formula & space group & system & theory & remark & result \\
\hline
[Mn(OH)(H2O)5]²⁺ dissolved in water & - & spin quintet, in an octahedral ligand field & B3LYP-D4/C-PCM with no outer waters & - & highest harmonic frequency 3812 cm^-1 \\
ZrP & Fm-3m & - & PBEsol & not checked against measurements & product of bulk resistivity and electron mean free path, ρ₀λ, for constant mean free path 9.44 ×10⁻¹⁶ Ω m² \\
amorphous Al2SiO5 & - & one triplet O2 molecule, at one cell's lowest site, centred 2.49 Å from the nearest atom of the undisturbed glass, closest contact O to Al 2.22 Å & rev-vdW-DF2 on r2SCAN+rVV10 geometries & not checked against measurements; a learned potential made the glass; the search can miss sites where the gas takes an electron or reacts & solution energy E_sol (gas-phase reference, negative = bound) 0.14 eV \\
zinc-blende Ge0.5Si0.5 & - & point defect Li(i), ordered structure, +1 charge state, defect concentration 1×10²⁰ cm⁻³, electron-phonon scattering neglected & r2SCAN + T-matrix and Boltzmann transport & this method missed its lab check on dopants that give free carriers; the real, disordered material conducts heat much less well & mean inverse phonon lifetime at 0.5 THz from defect-induced force-constant changes alone 0.00069 ns⁻¹; mean inverse phonon lifetime at 1 THz from defect-induced force-constant changes alone 0.013 ns⁻¹; mean inverse phonon lifetime at 1.5 THz from defect-induced force-constant changes alone 0.081 ns⁻¹; mean inverse phonon lifetime at 2 THz from defect-induced force-constant changes alone 0.40 ns⁻¹; mean inverse phonon lifetime at 3 THz from defect-induced force-constant changes alone 11 ns⁻¹; mean inverse phonon lifetime at 4 THz from defect-induced force-constant changes alone 27 ns⁻¹ \\
gaseous SbH2(tBu)⁻ & - & doublet, anion of: (tert-butyl)dihydridoantimony & ωB97X-D3(BJ) & the ion is at best metastable & highest Hirshfeld spin population on one terminal hydrogen atom bound to the central antimony 0.13; Hirshfeld spin population on the tert-butyl ligand 0.33 \\
bare Mo(110) & - & reaction [C8H17S]* + MoCl5 → Cl* + [C8H17S]MoCl4* at a full inhibitor layer of 1-octanethiol (bound by OctSH → C8H17S* + ½ H2; 5.9 per nm²), 1.54 nm² cell & r2SCAN+rVV10 & not checked against measurements; the top may be a constrained point on the way into the layer & saddle-point energy relative to the isolated reactants 1.34 eV \\
gaseous SF2Br⁺ & - & singlet, cation of: bromodifluorosulfur & ωB97X-D3(BJ) & - & Hirshfeld atomic charge of S 0.63 e; partial charge per F atom (Hirshfeld) 0.03 e; Hirshfeld atomic charge of Br 0.30 e \\
gas-phase dissociative ionization e⁻ + PCl2(NEtMe) → PCl2 + NEtMe⁺ (rearranged) + 2 e⁻ & - & - & CCSD(T)//ωB97X-D3(BJ) & not checked against measurements & thermochemical reaction threshold ΔE(0 K) 8.36 eV \\
antiparallel SnS2 bilayer undergoing an interlayer translation from the AbC AcB to the AbC BaC registry & - & at 4 GPa vertical pressure, sites listed from the bottom up, capitals for anions & optB86b-vdW & not checked against measurements; sensitive to the choice of valence shells & interlayer slip barrier 57.24 meV per unit cell; sliding energy barrier per unit area 4.909 meV Å⁻²; maximum interlayer shear stress 1154 MPa \\
W2C & P-31m & interstitial H, another low site, H takes a site of C and pushes that atom out, H next to 6 W, host C displaced off the lattice sites, 0.42 Å from the nearest ideal C site & r2SCAN & rough, from a coarse k-mesh & relaxation volume ΔV_rel 1.4 Å^3 \\
H-passivated Si(100)-2×1 surface made up of H–Si–Si–H dimers & - & band of the rock of CH3 bonded to N (mixed with the rock of CH3 bonded to C; the higher in wavenumber of 2 such; 2 modes per cell) at the reacting site after the step Si-H* + Hf(NEtMe)4 → Si-Hf(NEtMe)3* + HNEtMe, 1.2 nm² per periodic cell & PBEsol & not checked against measurements; the product may have lower forms; rough, from few k-points & IR band intensity per simulation cell (sum over both field directions parallel to the surface) 110 km/mol \\
InGaZnO4 in a low-density amorphous state at 5.53 g/cm³ & - & Zn atom (bonded to 4 O; 2.43 Å from the defect) at interstitial H (charge -1; as a hydroxyl; nearest metals Ga at 2.2 Å, Zn at 2.4 Å, In at 2.7 Å, Ga at 2.8 Å and Zn at 2.9 Å) & LAK on r2SCAN geometries & such values missed their lab check; a learned potential made the glass; metals trap two of the electrons, and in HSE06 such forms are almost never as stable as charge +1; includes a lasting rearrangement of the glass & ⁶⁷Zn NMR quadrupolar coupling parameter C_Q 36.7 MHz \\
gas-phase reaction [InH2(OH)]2 → 2 InH2(OH) & - & - & r2SCAN-D4//PBE0-D3(BJ) & not checked against measurements & dissociation enthalpy at 298 K 203.1 kJ/mol \\
vanadium aluminium carbide & P63/mmc & silicon diffusing by the vacancy mechanism, Al-site substitutional–vacancy pair, vacancy also on the Al site & PBEsol on r2SCAN geometries & the same calculation in r2SCAN missed its lab check & Ea for diffusion at constant cv 0.67 eV \\
yttrium monosilicide & Cmcm & point defect Va(Y) & r2SCAN & - & point-defect relaxation volume from a 96-site supercell calculation -2.9 Å^3 \\
silicon oxidation by aqueous HOCl in the cluster approximation (Si-Si bond of Si(SiH3)F2-SiH3) & - & microsolvated by 3 additional H2O, c(etchant) = 1 mol/L, oxidation in multiple steps & ωB97M-V/C-PCM//B3LYP-D4 & this method missed its lab check; in ωB97M-V/SMD it lies below a neighboring minimum, so is no barrier from that side & Gibbs free energy of the first transition state (Si-O bond formation and H transfer) relative to the separated reactants at 25 °C 35.9 kJ/mol \\
TlTi2C MAX phase & - & r2SCAN-relaxed structure & r2SCAN+SOC + Boltzmann transport with a constant mean free path & the same calculation in r2SCAN missed its lab check; so anisotropic that a polycrystal's value can lie far from the mean & apparent Hall density at T = 295 K based on the magnitude of the average RH 1.77 ×10²² cm⁻³; μH/λ at 295 K (mean free path λ in nm) 1.69 cm²/Vs \\
α-diarsenic triselenide & - & point defect F(Se), 4e site, 2 × As at avg. 2.41 Å, all Δμ = 0 vs. the pure elements & r2SCAN+rVV10 with HSE06 band edges & not checked against measurements & E_form (EF at midgap) -1.72 eV; lowest-formation-energy charge state at midgap 0.00 e \\
the gas-phase reaction Ru(C2H5)Cp(CO)2 + B(OH)(OSiH3)2 → Ru(OB(OSiH3)2)Cp(CO)2 + C2H6 & - & second reactant: a molecular model of boron's hydroxyl; surface modeled: silica & PBE0-D3(BJ)//ωB97X-D3(BJ) & not checked against measurements & enthalpy of the singlet transition state for step 2 of 2 relative to the separated reactants at 298 K 152.8 kJ/mol \\
wurtzite gallium mononitride & - & P(N)–F(i) pair, q = +3 & r2SCAN & - & net Bader charge of one nitrogen atom located 3.0 Å from the centre of the defect -1.58 e; net Bader charge of one nitrogen atom located 3.3 Å from the centre of the defect -1.59 e; net Bader charge of one nitrogen atom located 3.4 Å from the centre of the defect -1.59 e; average partial charge from Bader analysis of 2 gallium atoms 3.5 Å away from the defect center 1.62 e; net Bader charge of one nitrogen atom located 3.6 Å from the centre of the defect -1.60 e; net Bader charge of one nitrogen atom located 3.8 Å from the centre of the defect -1.59 e \\
single gas-phase pair of neutral As and Pt atoms & - & lowest-energy electronic solution found, head-on encounter, energy as ECM & scalar-relativistic MP2 & not checked against measurements & internuclear separation at closest approach for E = 300 eV 0.919 angstrom; internuclear separation at closest approach for E = 1000 eV 0.680 angstrom; internuclear separation at closest approach for E = 3000 eV 0.503 angstrom \\
Al_Ga defect near the interface between amorphous SiO2 and the amorphous InGaZnO4 beneath it & - & 6.4 angstroms inside the InGaZnO4 (amorphous) from interface 1 & r2SCAN & one site in one model; shallow levels aren't counted & q for E_VBM ≤ EF ≤ E_CBM in a-InGaZnO4 0.00 e \\
gas-phase abstraction Ru(C2H5)Cp(CO)2 + NH2 → Ru(CH3CH)Cp(CO)2 + NH3 & - & - & transition-state theory with Eckart tunneling on PW6B95-D3(BJ)//ωB97X-D3(BJ) & not checked against measurements & decadic logarithm of the reaction rate constant in cm³ per molecule per second at 100 °C in the high-pressure limit -13.7; decadic logarithm of the reaction rate constant in cm³ per molecule per second at 200 °C in the high-pressure limit -13.6; decadic logarithm of the reaction rate constant in cm³ per molecule per second at 300 °C in the high-pressure limit -13.5; decadic logarithm of the reaction rate constant in cm³ per molecule per second at 400 °C in the high-pressure limit -13.4 \\
sinoite (disilicon dinitride oxide) & - & point defect Bi(Si) & HSE06 & this method missed its lab check on levels & zero-phonon transition energy for electron capture by the q = 0 defect 4.10 eV; Franck–Condon shift for electron capture at charge 0 1.21 eV; avg. phonon energy (e⁻ capture at q = 0) 79 meV; classical barrier height Eb for radiationless electron capture at defect charge 0 1.74 eV; vertical emission energy for radiative electron capture by the 0 state 2.90 eV; emission bandwidth at 300 K for electron capture by a center of charge 0 0.76 eV \\
the aqueous cleavage of the Zr-O bond of ZrF3-OZr(OH)3 (a cluster model of ZrO2) by HF2⁻ & - & 3 further explicit waters, etchant at 1 mol/L, a path on which the metal first binds the new group & PBE0-D3(BJ)/SMD//B3LYP-D4 & this method missed its lab check; includes the metal's uptake of water; the metal may hold too few waters; forms with a further bridge, which can be much lower, were left out & G_rel of the reactant complex (RC) at 25 °C, with the infinitely separated reactants set to zero -63.8 kJ/mol; Gibbs free energy of the first transition state (Zr-F bond formation and H transfer) relative to the separated reactants at 25 °C -45.3 kJ/mol; free-energy difference at 25 °C (first intermediate, with the bond intact and a non-water entering group attached to the metal, minus separated reactants) -108.4 kJ/mol; ΔG‡ of TS2 (Zr–F bond making with H transfer, 25 °C) measured from the separated reactants -71.3 kJ/mol; second-intermediate free energy referenced to the free reactants (bond not yet broken, entering group other than water bonded to the metal, 25 °C) -133.5 kJ/mol; ΔG(TS3, 2 H transfers) vs. separated reactants at 25 °C -103.2 kJ/mol \\
three-coordinated Si dangling-bond site (all three neighbours O) near the interface of SiO2 on a Si(001) substrate, interface model 3 & - & 3.6 Å into the amorphous SiO2 from interface 2, total charge 0, reaction: Si• + HF → Si-F + H & HISS & one path at one site in one model; the released atom ends up bonded, not free; more than one step, with one saddle converged; not checked against measurements & activation barrier in the forward direction 1.21 eV \\
cristobalite-like germanium(IV) selenide & I-42d & point defect Fe(Ge) & r2SCAN+rVV10 & - & Bader charge of the Fe atom in charge state +1 0.95 e; Bader charge of the Fe atom in charge state 0 0.99 e; Bader charge of the Fe atom in charge state -1 1.05 e; Bader charge of the Fe atom in charge state -2 0.91 e \\
bare diamond(100), with symmetric dimers (2×1) & - & surface C atom (bonded to 4 C; 1.7 Å below the surface's top heavy atom; one of 8 alike) & PBEsol ΔSCF on r2SCAN+rVV10 geometries & - & C 1s CEBE (vs. vacuum, calibrated to one measured line) 290.66 eV \\
Σ21 (541)[-111] symmetric tilt grain boundary in rock-salt TiN & - & - & RPBE & not checked against measurements & EGB 2.038 J/m2 \\
amorphous Si3N4 with 4.3 NH2 and 4.3 NH per 100 Å² of surface & - & reaction N-H* + WOCl4 → N-WOCl3* + HCl, in-plane cell area 1.16 nm² & rev-vdW-DF2//r2SCAN+rVV10 & not checked against measurements; its edge-sharing tetrahedra may be unusually reactive; one patch of a glass that a learned potential made; the slab has a lower form & final-state energy with products adsorbed, relative to reactants at infinite separation -0.58 eV; energy of the separated products relative to the separated reactants -0.31 eV; annealed-surface reaction energy, separated reactants to separated products -0.47 eV; desorption energy of the gaseous by-product 0.28 eV \\
amorphous WO3, OH coverage 4.1 nm⁻² (native WOx model) & - & reaction [C4H9O3P]H* + Ru(EtCp)2 → [C4H9O3P]Ru(EtCp)* + EtCpH (Ru(EtCp)2 = bis(ethylcyclopentadienyl)ruthenium) at a full inhibitor layer of butylphosphonic acid (bound by BuPO3H2 + OH* → PC4H10O3* + H2O; 1.4 per nm²), less one molecule per cell,, 1.46 nm² slab cell, gas phase at 10 Pa & transition-state theory on rev-vdW-DF2//r2SCAN+rVV10 & not checked against measurements; one patch of a glass that a learned potential made; the product can fall back, so it assumes a further step that takes 1 s; with estimated vibrations & log10 of the net rate per site in s⁻¹ at 150 °C, ignoring competing reactions -16.2; log10 of the net rate per site in s⁻¹ at 250 °C, ignoring competing reactions -14.1; log10 of the net rate per site in s⁻¹ at 350 °C, ignoring competing reactions -11.2 \\
(Al, H) co-doped rutile TiO2 (1 Ti-site Al and 1 interstitial H in 8 f.u.) & - & lowest-energy configuration found, (110) film epitaxially strained to IrO2, space group P1, axes of the ideal rutile cell with a ≤ b & PBEsol on r2SCAN+rVV10 geometries & not checked against measurements & avg. O Born effective charge (BEC, aa component) -2.82 e; average O Born charge Z* parallel to b -2.87 e; average Born effective charge of O along the c axis -2.96 e; avg. H Born effective charge (BEC, aa component) 0.70 e; average H Born charge Z* parallel to b 0.60 e; average Born effective charge of H along the c axis 0.47 e \\